Simulation summary

zinc blende InP (F$\bar{4}$3m) by PBE -> bulk modulus 60 GPa [lab value: bulk modulus 72.47 GPa]